AuAg5F6 in C2/m
functional: r²SCAN shifted to the HSE06 gap
refractive index at long wavelengths: 2.10
electronic permittivity: 4.41
refractive index at 589 nm: 2.29
birefringence at long wavelengths: 0.124
birefringence at 589 nm: 0.197
onset of direct absorption at 1 per μm: 2.30 eV

C4H8F2O6Pb2S2 in C2/c
functional: r²SCAN+rVV10 shifted to the HSE06 gap
refractive index at long wavelengths: 1.75
electronic permittivity: 3.06
refractive index at 589 nm: 1.77
birefringence at long wavelengths: 0.012
birefringence at 589 nm: 0.012
Abbe number: 45

FeZnBaF7 in P21/c
functional: r²SCAN+U shifted to the HSE06 gap
refractive index at long wavelengths: 1.56
electronic permittivity: 2.42
refractive index at 589 nm: 1.57
birefringence at long wavelengths: 0.016
birefringence at 589 nm: 0.017
Abbe number: 59

C16H14N2S3 in P-1
functional: r²SCAN+rVV10 shifted to the HSE06 gap
refractive index at long wavelengths: 1.87
electronic permittivity: 3.48
refractive index at 589 nm: 1.92
birefringence at long wavelengths: 0.191
birefringence at 589 nm: 0.223
Abbe number: 20

MnCs4As2Cl12 in R-3m
functional: r²SCAN+U+rVV10 shifted to the HSE06 gap
refractive index at long wavelengths: 1.93
electronic permittivity: 3.72
refractive index at 589 nm: 2.00
birefringence at long wavelengths: 0.004
birefringence at 589 nm: 0.003
Abbe number: 17

Ho2SiI2 in R-3m
functional: r²SCAN+rVV10 shifted to the HSE06 gap
refractive index at long wavelengths: 3.58
electronic permittivity: 12.8
refractive index at 589 nm: 2.22
birefringence at long wavelengths: 1.097
birefringence at 589 nm: 1.452
onset of direct absorption at 1 per μm: 0.83 eV

C9H12O3 in P-1
functional: r²SCAN+rVV10 shifted to the HSE06 gap
refractive index at long wavelengths: 1.61
electronic permittivity: 2.58
refractive index at 589 nm: 1.62
birefringence at long wavelengths: 0.134
birefringence at 589 nm: 0.141
Abbe number: 60

NiCu2GeO4 in P2/m
functional: r²SCAN+U shifted to the HSE06 gap
refractive index at long wavelengths: 2.25
electronic permittivity: 5.05
refractive index at 589 nm: 2.36
birefringence at long wavelengths: 0.242
birefringence at 589 nm: 0.318
onset of direct absorption at 1 per μm: 3.29 eV

dietzeite (Ca2CrO4(IO3)2·H2O)
functional: r²SCAN shifted to the HSE06 gap
refractive index at long wavelengths: 1.91
electronic permittivity: 3.65
refractive index at 589 nm: 1.96
birefringence at long wavelengths: 0.035
birefringence at 589 nm: 0.035
Abbe number: 24

Sr2GaSiP in P21/m
functional: r²SCAN+rVV10 shifted to the HSE06 gap
refractive index at long wavelengths: 3.52
electronic permittivity: 12.4
refractive index at 589 nm: 3.35
birefringence at long wavelengths: 0.952
birefringence at 589 nm: 0.745
onset of direct absorption at 1 per μm: 1.13 eV

TiNa3F8 in Cmcm
functional: r²SCAN shifted to the HSE06 gap
refractive index at long wavelengths: 1.47
electronic permittivity: 2.15
refractive index at 589 nm: 1.49
birefringence at long wavelengths: 0.134
birefringence at 589 nm: 0.157
Abbe number: 33

Lu2Ba3O5S in P4/mmm
functional: r²SCAN shifted to the HSE06 gap
refractive index at long wavelengths: 2.05
electronic permittivity: 4.19
refractive index at 589 nm: 2.10
birefringence at long wavelengths: 0.036
birefringence at 589 nm: 0.043
Abbe number: 27